{"compound": "lautite (AsCuS)", "method": "HSE06 + spin-orbit coupling", "intrinsic Seebeck coefficient at 300 K with DOS scattering [μV/K]": -70, "intrinsic Seebeck coefficient at 600 K with DOS scattering [μV/K]": 35, "intrinsic Seebeck coefficient at 900 K with DOS scattering [μV/K]": 2}
{"compound": "CuGaS2", "space_group": "Pmn21", "method": "HSE06 + spin-orbit coupling", "intrinsic Seebeck coefficient at 600 K with DOS scattering [μV/K]": -606, "intrinsic Seebeck coefficient at 900 K with DOS scattering [μV/K]": -406}
{"compound": "Cu2O3Si", "space_group": "Cmc2_1, no. 36", "method": "r2SCAN + spin-orbit coupling", "intrinsic Seebeck coefficient at 900 K with DOS scattering [μV/K]": -915}
{"compound": "KSb2", "space_group": "C2/m, no. 12", "method": "HSE06 + spin-orbit coupling", "intrinsic Seebeck coefficient at 600 K with DOS scattering [μV/K]": -524, "intrinsic Seebeck coefficient at 900 K with DOS scattering [μV/K]": -346}
{"compound": "NaCl-type thulium bismuthide", "method": "HSE06", "intrinsic Seebeck coefficient at 300 K with DOS scattering [μV/K]": -1, "intrinsic Seebeck coefficient at 600 K with DOS scattering [μV/K]": -1, "intrinsic Seebeck coefficient at 900 K with DOS scattering [μV/K]": 0}
{"compound": "Au3NbSe2Te2", "space_group": "Cmm2, no. 35", "method": "r2SCAN + spin-orbit coupling", "remark": "The undoped crystal's own electrons and holes change the coefficient by 10 μV/K or more up to 10¹⁸ per cm³ at 900 K, and the second set's often at heavier doping and lower temperature too. Those values hang on the gap, and on giving electrons and holes the same relaxation time. r2SCAN usually makes a gap too narrow. HSE06 gives these bands a gap of 1.46 eV", "intrinsic Seebeck coefficient at 600 K with DOS scattering [μV/K]": 710, "intrinsic Seebeck coefficient at 900 K with DOS scattering [μV/K]": 517}
{"compound": "Cd2Si2AsP3", "space_group": "C2", "method": "HSE06 + spin-orbit coupling", "intrinsic Seebeck coefficient at 900 K with DOS scattering [μV/K]": -783}
{"compound": "TlBSe3", "space_group": "Cc", "method": "HSE06 + spin-orbit coupling", "intrinsic Seebeck coefficient at 900 K with DOS scattering [μV/K]": -712}
{"compound": "CLu3Tl", "space_group": "Pm-3m, no. 221", "method": "r2SCAN + spin-orbit coupling", "remark": "The undoped crystal's own electrons and holes change the coefficient by 10 μV/K or more up to 10²⁰ per cm³ at 300 K, up to 10²⁰ at 600 K and up to 10²¹ at 900 K, and the second set's often at heavier doping and lower temperature too. Those values, of which some even have their sign reversed, hang on the overlap, and on giving electrons and holes the same relaxation time. r2SCAN can close a real gap. HSE06 gives these bands no gap", "intrinsic Seebeck coefficient at 300 K with DOS scattering [μV/K]": 23, "intrinsic Seebeck coefficient at 600 K with DOS scattering [μV/K]": -6, "intrinsic Seebeck coefficient at 900 K with DOS scattering [μV/K]": -20}
{"compound": "B2Rh2Sr", "space_group": "Fddd, no. 70", "method": "r2SCAN + spin-orbit coupling", "remark": "The undoped crystal's own electrons and holes change the coefficient by 10 μV/K or more up to 10²¹ per cm³ at 300 K, up to 10²¹ at 600 K and up to 10²¹ at 900 K, and the second set's often at heavier doping and lower temperature too. Those values hang on the overlap, and on giving electrons and holes the same relaxation time. r2SCAN can close a real gap. HSE06 gives these bands no gap", "intrinsic Seebeck coefficient at 300 K with DOS scattering [μV/K]": 3, "intrinsic Seebeck coefficient at 600 K with DOS scattering [μV/K]": 8, "intrinsic Seebeck coefficient at 900 K with DOS scattering [μV/K]": 14}
{"compound": "PtSe", "space_group": "P4_2/mmc, no. 131", "method": "HSE06 + spin-orbit coupling", "intrinsic Seebeck coefficient at 600 K with DOS scattering [μV/K]": -600, "intrinsic Seebeck coefficient at 900 K with DOS scattering [μV/K]": -461}
{"compound": "vacancy-ordered double perovskite cesium tin(IV) iodide", "method": "r2SCAN + spin-orbit coupling", "remark": "The undoped crystal's own electrons and holes change the coefficient by 10 μV/K or more up to 10¹⁸ per cm³ at 300 K, up to 10¹⁹ at 600 K and up to 10²⁰ at 900 K, and the second set's often at heavier doping and lower temperature too. Those values, of which some even have their sign reversed, hang on the gap, and on giving electrons and holes the same relaxation time. r2SCAN usually makes a gap too narrow. HSE06 gives these bands a gap of 0.64 eV", "intrinsic Seebeck coefficient at 300 K with DOS scattering [μV/K]": -370, "intrinsic Seebeck coefficient at 600 K with DOS scattering [μV/K]": -208, "intrinsic Seebeck coefficient at 900 K with DOS scattering [μV/K]": -154}
{"compound": "H2Li2Pt", "space_group": "Immm, no. 71", "method": "HSE06 + spin-orbit coupling", "intrinsic Seebeck coefficient at 300 K with DOS scattering [μV/K]": 11, "intrinsic Seebeck coefficient at 600 K with DOS scattering [μV/K]": 18, "intrinsic Seebeck coefficient at 900 K with DOS scattering [μV/K]": 22}
{"compound": "LiP", "space_group": "P21/c", "method": "HSE06 + spin-orbit coupling", "intrinsic Seebeck coefficient at 900 K with DOS scattering [μV/K]": -277}
{"compound": "Ag2MgSe4Si", "space_group": "I-42m, no. 121", "method": "r2SCAN + spin-orbit coupling", "intrinsic Seebeck coefficient at 900 K with DOS scattering [μV/K]": -672}
{"compound": "Ba3P3Sn", "space_group": "P2_1/c, no. 14", "method": "r2SCAN + spin-orbit coupling", "remark": "The undoped crystal's own electrons and holes change the coefficient by 10 μV/K or more up to 10¹⁸ per cm³ at 900 K, and the second set's often at heavier doping and lower temperature too. Those values hang on the gap, and on giving electrons and holes the same relaxation time. r2SCAN usually makes a gap too narrow. HSE06 gives these bands a gap of 1.37 eV", "intrinsic Seebeck coefficient at 600 K with DOS scattering [μV/K]": 443, "intrinsic Seebeck coefficient at 900 K with DOS scattering [μV/K]": 346}